According to harmonic transition-state theory on optB88-vdW//rev-vdW-DF2, the reaction CH2NH* → CHNH* + H* on Si-terminated NbSi2(10-12) (remark: the same calculation in rev-vdW-DF2 missed its lab check on barriers) has a lg(k_fwd/s⁻¹) at 200 °C of 6.9, a lg(k_fwd/s⁻¹) at 300 °C of 8.0, a lg(k_fwd/s⁻¹) at 400 °C of 8.8, a log10 of the backward rate constant in site⁻¹ s⁻¹ at 300 °C and unit coverages of 6.7 and a log10 of the reaction probability per gas-surface collision at 300 °C of 0.0.
According to harmonic transition-state theory on r2SCAN+rVV10//rev-vdW-DF2, the reaction Ti(N(CH3)2)Cl2* → TiCl2* + N(CH3)2* on Al-terminated Al3Ti(110) (remark: the same calculation in rev-vdW-DF2 missed its lab check on barriers; may include the slab's own magnetism) has a lg(k_fwd/s⁻¹) at 200 °C of 4.0, a lg(k_fwd/s⁻¹) at 300 °C of 5.5, a lg(k_fwd/s⁻¹) at 400 °C of 6.6 and a log10 of the backward rate constant in site⁻¹ s⁻¹ at 300 °C and unit coverages of 6.0.
According to harmonic transition-state theory on RPBE//rev-vdW-DF2, the reaction Co(acac)3* → Co(acac)2* + acac* on Al/Co-terminated CoAl(110) (acac: acetylacetonate) (remark: DFT didn't follow the whole path; the reactant is unbound in this method, so this means little) has a lg(k_fwd/s⁻¹) at 200 °C of 13.0, a lg(k_fwd/s⁻¹) at 300 °C of 13.1 and a lg(k_fwd/s⁻¹) at 400 °C of 13.1.
According to harmonic transition-state theory on rev-vdW-DF2, Br loss from adsorbed MoOBr to give MoO* and Br* on β-Mo₂N(001) with Mo/N termination (remark: this method missed its lab check on barriers; the saddle has no imaginary mode on a rigid slab) has a lg(k_fwd/s⁻¹) at 200 °C of 5.0, a lg(k_fwd/s⁻¹) at 300 °C of 6.4, a lg(k_fwd/s⁻¹) at 400 °C of 7.3 and a log10 of the backward rate constant in site⁻¹ s⁻¹ at 300 °C and unit coverages of 11.6.
According to harmonic transition-state theory on r2SCAN+rVV10//rev-vdW-DF2, HCOOH* → HCO* + OH* on Mo(110) precovered with 10.7 O atoms/nm² (lateral cell area: 1.12 nm²) (remark: the same calculation in rev-vdW-DF2 missed its lab check on clean surfaces' barriers; the layer rearranges into a lower form than its reference; the layer has a lower arrangement that the search missed; the barrier may be far too high, as the path may not begin at the reactant's lowest pose; counts from the reactant's rearranged layer; the top may be too high, as its layer is in a higher form than the reactant's) has a lg(k_fwd/s⁻¹) at 200 °C of 3.7, a lg(k_fwd/s⁻¹) at 300 °C of 5.3 and a lg(k_fwd/s⁻¹) at 400 °C of 6.3.
According to harmonic transition-state theory on r2SCAN+rVV10//rev-vdW-DF2, the reaction Ru(dmbd)(CO)3* → Ru(dmbd)(CO)2* + CO* on Ru(0001) (dmbd: 2,3-dimethylbutadiene) (remark: the same calculation in rev-vdW-DF2 missed its lab check on barriers; a ligand is bound by another atom than usual) has a lg(k_fwd/s⁻¹) at 200 °C of 10.5, a lg(k_fwd/s⁻¹) at 300 °C of 10.9 and a lg(k_fwd/s⁻¹) at 400 °C of 11.2.
At the harmonic transition-state theory on rev-vdW-DF2 level, the reaction Ti(NH)F4* → TiF4* + NH* on N/Ti-terminated TiN(100) (remark: this method missed its lab check on barriers; the barrier may be too low, as DFT didn't follow the whole path) shows a lg(k_fwd/s⁻¹) at 200 °C of -10.5, a lg(k_fwd/s⁻¹) at 300 °C of -6.4, a lg(k_fwd/s⁻¹) at 400 °C of -3.5 and a log10 of the backward rate constant in site⁻¹ s⁻¹ at 300 °C and unit coverages of 1.0.
According to harmonic transition-state theory on optB88-vdW//rev-vdW-DF2, *CF₃CHO → *CF₃CO + *H over Ir(111) (remark: the same calculation in rev-vdW-DF2 missed its lab check on barriers; the saddle is mainly another motion than the bond's breaking) has a lg(k_fwd/s⁻¹) at 200 °C of 10.7, a lg(k_fwd/s⁻¹) at 300 °C of 11.0, a lg(k_fwd/s⁻¹) at 400 °C of 11.2, a log10 of the backward rate constant in site⁻¹ s⁻¹ at 300 °C and unit coverages of 5.2 and a log10 of the reaction probability per gas-surface collision at 300 °C of 0.0.